| crystal | space group | case | theory | remark | result |
|---|---|---|---|---|---|
| IrAl | No. 221 | substitutional W on the Ir site | DFT (r2SCAN) | - | relaxation volume (216-site supercell) 2.0 Å³; distance from the defect atom to the nearest Al atom 2.57 Å; Bader charge of the W defect atom -2.26 e |
| SnS-type phase of monolayer SnS | - | +4% uniaxial zigzag strain, no in-plane Poisson relaxation, optimization started from the polar phase | DFT (LDA) | not checked against measurements; the polar form is unstable; another form is lower than the polar one | lattice constant along the armchair axis 4.028 Å; lattice constant along the zigzag axis 4.161 Å; thickness between its outer atomic planes 2.76 Å; polar displacement of the metals along the armchair axis 0.155 Å; in-plane 2D polarization 136 pC/m; effective charge of a metal atom over its polar displacement 4.6 e |
| α-cristobalite SiO2(101) with 4.9 Si-H per nm² | - | band of the Si-H stretch of SiH bonded to three O (8 modes per cell), 1.6 nm² cell | r2SCAN+rVV10 | such values missed their lab check in r2SCAN+rVV10 | harmonic wavenumber of the band's lowest mode 2279 cm-1; harmonic wavenumber of the band's highest mode 2310 cm-1; harmonic wavenumber (as seen by a field normal to the surface) 2301 cm-1; harmonic wavenumber (as seen by a field parallel to the surface) 2292 cm-1 |
| cleavage of the Si–N bond of the silicon nitride cluster model Si(NH₂)₂F-NHSiH₃ by H₃PO₄ in aqueous solution | - | 2 extra explicit H2O, [etchant] = 1 M, associative pathway | ωB97M-V/SMD//B3LYP-D4 | this method missed its lab check; probably overstates the barrier, as another protonated group would leave first; ωB97M-V's Si-N barriers are far below those from measured etch rates | gas-phase electronic part of the Gibbs energy barrier at 25 °C -58.5 kJ/mol; continuum solvation part of the Gibbs energy barrier at 25 °C 95.8 kJ/mol; zero-point part of the Gibbs energy barrier at 25 °C -12.1 kJ/mol; thermal enthalpy part of the Gibbs energy barrier at 25 °C 3.7 kJ/mol; entropic (-TΔS) part of the Gibbs energy barrier at 25 °C -10.0 kJ/mol |
| CH2CF2 adsorbed on Ir(111) | - | - | r2SCAN+rVV10//rev-vdW-DF2 | the same calculation in rev-vdW-DF2 missed its lab check on binding energies | harmonic free energy of adsorption at 10 Pa (200 °C) -0.42 eV; harmonic free energy of adsorption at 10 Pa (300 °C) -0.15 eV; harmonic free energy of adsorption at 10 Pa (400 °C) 0.11 eV |
| the gas-phase reaction WF6 + SiH3NHSiH3 → W(N(SiH3)2)F5 + HF | - | second reactant: a molecular model of an imide bridge; surface modeled: silicon nitride | CCSD(T)//ωB97X-D3(BJ) | not checked against measurements; its basis overbinds saddles with such heavy atoms, so the barrier is probably too low | activation enthalpy at 298 K (from separated reactants, singlet path) 97.9 kJ/mol |
| bare Mo(110) | - | H2 adsorbed on a full inhibitor layer of benzenethiol (bound by PhSH → C6H5* + S* + ½ H2; 2.0 per nm²), 1.54 nm² cell | r2SCAN+rVV10 | - | change in the cell's dipole moment on adsorption (positive if its positive end points outward) 0.00 e Å; change in work function on adsorption 0.00 eV; zero-point correction to the adsorption energy 0.05 eV; harmonic entropy of adsorption (250 °C, 1 bar) -71 J/(mol K) |
| InAl₇N₈ | No. 8 | substitutional Cl on the N site, ordered compound, not a random alloy, Wyckoff site 2a, 4 × Al at d_avg = 1.94 Å, Δμ_i = 0 for every element i (relative to the pure element) | rev-vdW-DF2 with HSE06 band edges | a lower state may be missing; not converged with the cell's size; not checked against measurements | formation energy with Fermi level in mid gap 1.84 eV; most stable charge with Fermi level in mid gap 2 e |
| monoclinic ZrO₂, space group P21/c, with Sn substituted on 12.5% of the cation sublattice | - | zero stress, one Zr₂₈Sn₄O₆₄ special quasirandom structure (SQS) | HSE06 on r2SCAN+rVV10 geometries | not checked against measurements | theoretical band gap (counting any defect levels) 5.02 eV |
| aqueous reaction between NH₃ and SiF₃-F that breaks the Si–F bond | - | 3 extra explicit H2O, [etchant] = 1 M, associative pathway | DLPNO-CCSD(T)/CBS//B3LYP-D4 plus ωB97M-V/SMD solvation | this method missed its lab check | Gibbs energy of the reactant complex relative to the separated reactants (25 °C) 32.6 kJ/mol; Gibbs energy of the first intermediate relative to the separated reactants (adduct, 25 °C) -55.6 kJ/mol; Gibbs energy of the second transition state relative to the separated reactants (2 H transfers, 25 °C) 1.4 kJ/mol; Gibbs energy of the second intermediate relative to the separated reactants (adduct, 25 °C) -2.5 kJ/mol; Gibbs energy of the third transition state relative to the separated reactants (Si-N forms, 25 °C) 18.0 kJ/mol; Gibbs energy of the third intermediate relative to the separated reactants (adduct, 25 °C) -38.9 kJ/mol |
| clean Cu(111) surface | - | isopropoxodimethylaluminium adsorbed on a full inhibitor layer of acetylacetone (enol) (bound by Hacac → C5H7O2* + ½ H2; 2.7 per nm²), slab cell with a surface area of 1.48 nm² | transition-state theory on r2SCAN+rVV10 | not checked against measurements; the inhibitors move aside, over an unknown barrier; with estimated vibrations | Arrhenius activation energy of molecular desorption (250 °C) 1.34 eV; log10 of the prefactor of molecular desorption in s⁻¹ (250 °C) 18.6; log10 of the rate constant of molecular desorption in s⁻¹ (150 °C) 2.5; log10 of the rate constant of molecular desorption in s⁻¹ (250 °C) 5.6; log10 of the rate constant of molecular desorption in s⁻¹ (350 °C) 7.7 |
| otherwise H-covered Si(110) | - | reaction AsH3(g) → AsH2* + H* (dissociative adsorption) at two bonded surface atoms (bare Ge and bare Ge), 1.25 nm² cell | HSE06-D3(BJ)//r2SCAN+rVV10 | r2SCAN+rVV10 missed its lab check on barriers | activation barrier (from the adsorbed state) 0.70 eV; transition-state energy (relative to the separated reactants) -0.15 eV; reverse barrier 1.88 eV |
| amorphous ternary oxide containing indium and gallium in a mole ratio of 1 to 5 | - | In atom (with a share of the trapped electrons; neighbours O at 2.14, 2.26, 2.36 and 2.56 Å; nearest metal Ga at 2.58 Å; 4.13 Å from the defect) at interstitial H (charge -1; as a hydroxyl; nearest metals Ga at 2.6 Å, Ga at 2.6 Å, Ga at 2.7 Å, Ga at 2.8 Å and Ga at 2.8 Å) | LAK on r2SCAN geometries | such values missed their lab check, which had only other elements; a learned potential made the glass; metals trap two of the electrons, and in HSE06 such forms are almost never as stable as charge +1; includes a lasting rearrangement of the glass | quadrupole coupling C_Q of ¹¹⁵In -381 MHz; field-gradient asymmetry η 0.33 |
| hydroxylated m-ZrO₂(1̄11) slab carrying 4.5 bridging OH per nm² | - | (cyclopentadienyl)tris(dimethylamido)hafnium adsorbed, slab cell with a surface area of 1.33 nm² | r2SCAN+rVV10 | a lower, reacted state exists; includes a rearrangement of the surface | change in the cell's dipole moment on adsorption (positive if its positive end points outward) 0.19 e Å; zero-point correction to the adsorption energy 0.16 eV; harmonic entropy of adsorption (250 °C, 1 bar) -287 J/(mol K) |
| β-SiC | - | carbon divacancy (V_C–V_C), most stable configuration of each charge state | DFT (r2SCAN) | not checked against measurements | lowest principal value of the elastic dipole (positive if it expands the crystal) (charge +2, Fermi level at the valence band top) -18.9 eV; middle principal value of the elastic dipole (positive if it expands the crystal) (charge +2, Fermi level at the valence band top) -7.4 eV; highest principal value of the elastic dipole (positive if it expands the crystal) (charge +2, Fermi level at the valence band top) 18.5 eV |
| wurtzite AlN with Ca on 16.7% of the cation sites and Zr on 16.7% of the cation sites | - | (0001) film at +2% biaxial strain, one quasi-random Al32Ca8Zr8N48 cell | r2SCAN+rVV10 | - | effective coordination number of Al 3.8; mean bond length of Al 1.925 Å; effective coordination number of Ca 4.2; mean bond length of Ca 2.305 Å; effective coordination number of Zr 4.0; mean bond length of Zr 2.082 Å |
| gaseous SnMe2(iPr)⁻ | - | singlet, anion of: isopropyldimethyltin | ωB97X-D3(BJ) | - | shortest Sn-C distance (center to ligand) 2.230 Å; longest Sn-C distance (center to ligand) 2.240 Å; C-Sn-C angle 93 degrees |
| OSG (SiCOH) with one methyl group per three Si atoms (modeled as Si₃₀C₁₀O₅₅H₃₀) | - | reaction Si-CH3 + NH3 → Si-NH2 + CH4 of one molecule with one Si-CH3 bond, arithmetic mean across 3 typical bonds | r2SCAN on r2SCAN+rVV10 geometries | the same calculation in r2SCAN+rVV10 missed its lab check on reaction energies; the glass is a bond-switching model | reaction energy (from the free gas and the empty glass, with the by-product removed to the gas, negative if favourable) -0.70 eV |
| the reaction Rh(CH2CHCH2)3(g) + 18 N2O(g) → Rh(s) + 9 CO2(g) + 15/2 H2(g) + 18 N2(g) | - | - | RPBE//rev-vdW-DF2 | this method missed its lab check, putting depositions too far uphill | electronic reaction energy -42.93 eV; reaction free energy with each gas at 1 bar (200 °C) -55.13 eV; reaction free energy with each gas at 1 bar (300 °C) -57.23 eV; reaction free energy with each gas at 1 bar (400 °C) -59.39 eV |
| Cu impurity at the hcp Ru (112̄2)[11̄00] symmetric tilt GB | - | substitutional (Ru replaced), solute loading 1.06 atoms per nm² | DFT (r2SCAN) | - | shortest Cu-Ru distance 2.52 Å; Bader charge of the Cu solute 0.05 e; expansion normal to the boundary, relative to the clean one -0.01 Å |
| amorphous InGaZnO4 (cooled at 3 K/ps) | - | Zn atom (neighbours O at 1.92, 1.94, 2.01 and 2.07 Å; H at 1.83 Å; nearest metal Zn at 2.90 Å; 1.83 Å from the defect) at interstitial H (charge 0; as H on metal; nearest metals Zn at 1.8 Å, Ga at 2.2 Å, Zn at 2.4 Å, Zn at 2.6 Å and Ga at 2.7 Å) | LAK on r2SCAN geometries | a learned potential made the glass; this form is never the stable one in HSE06 | net s spin on the atom (in its PAW sphere) -0.011 electrons; net p spin on the atom (in its PAW sphere) -0.002 electrons; net d spin on the atom (in its PAW sphere) 0.065 electrons |
| amorphous In-Ga-Zn-O (In:Ga:Zn = 1:3:6) | - | Zn atom (bonded to 4 O; to 5 O without the defect; 2.44 Å from the defect) at interstitial H (charge -1; as a hydroxyl; nearest metals Zn at 2.3 Å, Zn at 2.4 Å, Ga at 2.4 Å, Zn at 2.7 Å and Zn at 2.9 Å) | DFT (r2SCAN) | not checked against measurements; a learned potential made the glass; metals trap two of the electrons, and in HSE06 such forms are almost never as stable as charge +1; without the cell's charged background, about 0.2 eV higher per unit of positive charge; with the core hole its sign may differ | initial-state Zn 1s binding-energy shift (relative to its element's mean in the defect-free film) 0.54 eV; initial-state Zn 1s binding-energy shift (relative to the same atom without the defect) 0.02 eV |
| w-AlN with Ca at 18.8% of the metal sites and charge-balancing vacancies at 6.25% of the N sites | - | zero stress, one Al₃₉Ca₉N₄₅ special quasirandom structure (SQS) | r2SCAN+rVV10 | - | static permittivity perpendicular to c (at fixed strain) 9.36; static permittivity along c (at fixed strain) 14.13 |
| wurtzite AlN | P63mc | Mg on Al's site next to a vacancy of Al, in its lowest form at each charge | hybrid DFT (HSE06) | the spin is unsure; not checked against measurements | lowest principal value of the elastic dipole (positive if it expands the crystal) (charge -1, Fermi level at the valence band top) 4.5 eV; middle principal value of the elastic dipole (positive if it expands the crystal) (charge -1, Fermi level at the valence band top) 16.3 eV; highest principal value of the elastic dipole (positive if it expands the crystal) (charge -1, Fermi level at the valence band top) 16.7 eV |